DFT results

With r2SCAN+SOC, we obtain for P incorporated on the As sublattice (5-fold site) in Ca2Ni3As4 (P4mm) (substitution level 1/16) an electronic density of states near the Fermi level (within about 0.4 eV) of 0.516 states/eV per atom.

With LDA, we obtain for Na substituting for Ca (8-fold site) in Ca3Ir2Si4 (C2/m) (1 in 9) an electronic density of states near the Fermi level (within about 0.4 eV) of 0.399 states/eV per atom.

With r2SCAN+SOC, we obtain for a neutral missing As atom (site 2 of 2) in La6As3TeSe2 (P-1) (calculated in a cell of 36 atoms) an electronic density of states near the Fermi level (within about 0.4 eV) of 0.474 states/eV per atom.

With PBEsol, we obtain for K2MnI3Cl3 (Fmm2) an electronic density of states near the Fermi level (within about 0.4 eV) of 0.186 states/eV per atom, a spin polarization near the Fermi level of 30.44 % and a largest atomic spin magnetic moment of 3.057 μB.

Calculations on Zn incorporated on the Ga sublattice in L12 ScGa3 (substitution level 1/24) with r2SCAN yield an electronic density of states near the Fermi level (within about 0.4 eV) of 0.315 states/eV per atom.

Calculations on Ga incorporated on the Al sublattice in Cu7Al (Fm-3m) (substitution level 1/4) with HSE06 yield an electronic density of states near the Fermi level (within about 0.4 eV) of 0.217 states/eV per atom.

With r2SCAN, we obtain for Nb incorporated on the Hf sublattice (site 1 of 3) in HfTaC2 (P3m1) (substitution level 1/9) an electronic density of states near the Fermi level (within about 0.4 eV) of 0.247 states/eV per atom.

Calculations on a neutral missing S atom (site 2 of 4) in W3VS4Se4 (P3m1) (calculated in a cell of 36 atoms) with r2SCAN+D3(BJ) yield an electronic density of states near the Fermi level (within about 0.4 eV) of 0.091 states/eV per atom, a spin polarization near the Fermi level of 18.05 %, a cell spin magnetic moment of 4.955 μB and a largest atomic spin magnetic moment of 1.624 μB.

Calculations on Ca5Pb3 (P63/mcm) with PBEsol yield an electronic density of states near the Fermi level (within about 0.4 eV) of 0.673 states/eV per atom.

With PBEsol, we obtain for Ge incorporated on the Si sublattice in WRu3Si2 (P4/mmm) (doped with 12.5% germanium) an electronic density of states near the Fermi level (within about 0.4 eV) of 0.450 states/eV per atom.

Calculations on Ni substituting for Au in Sr5Au2Ag (Fmmm) (1 in 8) with HSE12s yield an electronic density of states near the Fermi level (within about 0.4 eV) of 0.575 states/eV per atom.

Calculations on F substituting for O (site 4 of 8) in Ca3LaTi4O12 (Pm) (1 in 24) with PBEsol yield an electronic density of states near the Fermi level (within about 0.4 eV) of 0.274 states/eV per atom.

With PBEsol, we obtain for FeRhNi2 (P4/mmm) an electronic density of states near the Fermi level (within about 0.4 eV) of 1.007 states/eV per atom, a spin polarization near the Fermi level of -14.05 % and a largest atomic spin magnetic moment of 2.905 μB.

With optB88-vdW, we obtain for neutral Ti on the Mo site (next to 8 Mo) in Ti2VMo5 (I4/mmm) (calculated in a cell of 32 atoms) an electronic density of states near the Fermi level (within about 0.4 eV) of 1.125 states/eV per atom.

With mBEEF, we obtain for Pb substituting for As (4-fold site) in La2Rh4NiAs3 (C222) (1 in 9) an electronic density of states near the Fermi level (within about 0.4 eV) of 0.659 states/eV per atom, a spin polarization near the Fermi level of -13.47 %, a cell spin magnetic moment of 2.659 μB and a largest atomic spin magnetic moment of 0.854 μB.

With OFR2, we obtain for Sn substituting for Ir in Hf2ZrIrN (Cmcm) (1 in 6) an electronic density of states near the Fermi level (within about 0.4 eV) of 0.555 states/eV per atom.

Calculations on a neutral Zn interstitial in Sc3Co2Zn3 (P-62m) (24-atom cell) with WC yield an electronic density of states near the Fermi level (within about 0.4 eV) of 0.754 states/eV per atom.

Calculations on Se incorporated on the Te sublattice in Sc2Pd9Te (P4/mmm) (substitution level 1/4) with HSE06 yield an electronic density of states near the Fermi level (within about 0.4 eV) of 0.322 states/eV per atom.

Calculations on a neutral Pt interstitial in IrPtGe (F-43m) (24-atom cell) with rev-vdW-DF2 yield an electronic density of states near the Fermi level (within about 0.4 eV) of 0.342 states/eV per atom.

Calculations on a neutral Au interstitial in Sr2AuAl7 (P4mm) (40-atom cell) with r2SCAN+SOC yield an electronic density of states near the Fermi level (within about 0.4 eV) of 0.290 states/eV per atom.

With SCAN, we obtain for Pt incorporated on the Cu sublattice in CoNiCuAl2 (P3m1) (substitution level 1/6) an electronic density of states near the Fermi level (within about 0.4 eV) of 0.593 states/eV per atom.

With LDA, we obtain for V substituting for Ge in Hf3Ge2 (P4/mbm) (1 in 12) an electronic density of states near the Fermi level (within about 0.4 eV) of 0.693 states/eV per atom.

Calculations on Bi incorporated on the Y sublattice (next to 2 As and 4 Se) in Y4AsSe3 (I4/mmm) (substitution level 1/16) with TM yield an electronic density of states near the Fermi level (within about 0.4 eV) of 0.409 states/eV per atom.

With BEEF-vdW, we obtain for Sc2Ni3SnGe (Pm) an electronic density of states near the Fermi level (within about 0.4 eV) of 0.671 states/eV per atom and an enthalpy of mixing ΔH_mix from the R3m end members Sc2Ni3Sn2 and Sc2Ni3Ge2 of 11.66 meV per atom.

Calculations on a neutral missing Zr atom (site 2 of 2) in Zr3V2C5 (C2/m) (calculated in a cell of 30 atoms) with r2SCAN+D3(BJ)-ATM yield an electronic density of states near the Fermi level (within about 0.4 eV) of 0.273 states/eV per atom.

Calculations on As incorporated on the Se sublattice (site 1 of 5) in Hf2Pt3Se5Te5 (Cm) (substitution level 1/10) with r2SCAN yield an electronic density of states near the Fermi level (within about 0.4 eV) of 0.165 states/eV per atom.

With WC, we obtain for Ga incorporated on the Sn sublattice in Zr5SnGe2 (Fmmm) (substitution level 1/4) an electronic density of states near the Fermi level (within about 0.4 eV) of 0.986 states/eV per atom.

Calculations on Se incorporated on the C sublattice (next to 3 Nb and 3 Ti) in TiNb3C2N2 (R3m) (substitution level 1/8) with LDA yield an electronic density of states near the Fermi level (within about 0.4 eV) of 0.401 states/eV per atom.

Calculations on Cu incorporated on the Ir sublattice in Ti3Ir2Si3 (Cmcm) (substitution level 1/12) with r2SCAN yield an electronic density of states near the Fermi level (within about 0.4 eV) of 0.605 states/eV per atom.

With PBEsol, we obtain for Zn incorporated on the Ga sublattice in SrMgPd2Ga (I-4m2) (substitution level 1/5) an electronic density of states near the Fermi level (within about 0.4 eV) of 0.437 states/eV per atom.

With r2SCAN, we obtain for a neutral H interstitial in Mn3Pt5 (P2/m) (32-atom cell) an electronic density of states near the Fermi level (within about 0.4 eV) of 0.468 states/eV per atom, a cell spin magnetic moment of 0.031 μB and a largest atomic spin magnetic moment of 4.144 μB.

Calculations on Ir4MgZnAl2 (I4/mmm) with PBEsol yield an electronic density of states near the Fermi level (within about 0.4 eV) of 0.382 states/eV per atom, a G_Hill of 120.5 GPa, a polycrystalline Young's modulus (Hill) of 306.7 GPa, a highest Γ-point phonon frequency of the simulation cell of 381.9 cm^-1, an enthalpy of mixing ΔH_mix from the P4/mmm end members Ir2ZnAl and Ir2MgAl of -5.554 meV per atom and a ν (Hill average) of 0.273.